Computed values

At the DFT (PBEsol) level, tetragonal Hf2Au3Cu (#99) shows a DOS within ~0.2 eV of EF of 0.476 states/eV per atom, a Hill shear modulus of 39.17 GPa, a Hill Young's modulus EH of 109.1 GPa, an elastic stiffness c11 of 180.4 GPa, an elastic stiffness c12 of 173.0 GPa and an elastic stiffness c13 of 134.3 GPa.
At the DFT (PBEsol) level, a cubic Rh3Sn(111) slab (#221) (4.5 Å slab) shows a DOS within ~0.2 eV of EF of 1.333 states/eV per atom.
At the BLYP level, a tetragonal TiPd8(001) slab (#139) (5.8 Å slab) shows a DOS within ~0.2 eV of EF of 0.836 states/eV per atom.
According to WC, the (110) surface of RuPt (P4/nmm) (5.7 Å film) (remark: doubtful) has a DOS within ~0.2 eV of EF of 1.090 states/eV per atom.
According to DFT (PBEsol), a tetragonal Ni4Al(001) slab (#87) (5.3 Å slab) has a DOS within ~0.2 eV of EF of 1.611 states/eV per atom.
At the DFT (PBEsol) level, a tetragonal Cr3B2(101) slab (#127) (6.3 Å slab) (remark: doubtful) shows a DOS within ~0.2 eV of EF of 0.782 states/eV per atom, a spin polarisation near the Fermi level of -4.10 % and a largest local magnetic moment (spin contribution) of 1.463 μB.
According to optB86b-vdW, an orthorhombic LaYIrGa(010) slab (#38) (10.4 Å slab) has a DOS within ~0.2 eV of EF of 0.880 states/eV per atom.
According to r2SCAN meta-GGA, a trigonal Y3PdAg2(11-20) slab (#164) (7.5 Å slab) has a DOS within ~0.2 eV of EF of 0.846 states/eV per atom.
According to DFT (PBEsol), rhombohedral YRuCo2Ga4 (#166) has a DOS within ~0.2 eV of EF of 0.540 states/eV per atom.
According to r²SCAN+SOC, orthorhombic CaPtGa2 (#63) has a DOS within ~0.2 eV of EF of 0.386 states/eV per atom.
At the r2SCAN meta-GGA level, a tetragonal La4Ag3Sn(100) slab (#139) (13.5 Å slab) shows a DOS within ~0.2 eV of EF of 1.014 states/eV per atom.
According to DFT-LDA, monoclinic TiTa2Nb2 (#12) has a DOS within ~0.2 eV of EF of 1.556 states/eV per atom.
According to DFT-LDA, the (100) surface of VGa3 (I4/mmm) (5.5 Å film) (remark: doubtful: the cell may not be fully relaxed) has a DOS within ~0.2 eV of EF of 0.817 states/eV per atom, a spin polarisation near the Fermi level of -8.20 % and a largest local magnetic moment (spin contribution) of 1.112 μB.
At the HSE06 hybrid DFT level, a (100) surface slab of iridium monoboride (thickness of about 8 Å, with substitution of the outermost Ir by Co) shows a DOS within ~0.2 eV of EF of 0.315 states/eV per atom, a spin polarisation near the Fermi level of -9.73 % and a largest local magnetic moment (spin contribution) of 1.540 μB.
At the optB88-vdW level, linzhiite (iron disilicide) shows a DOS within ~0.2 eV of EF of 0.412 states/eV per atom and a mean magnitude of the group velocity on the Fermi surface of 2.322 10⁵ m/s.
At the DFT-LDA level, the (010) surface of TiMo3 (Immm) (4.4 Å film) shows a DOS within ~0.2 eV of EF of 1.458 states/eV per atom.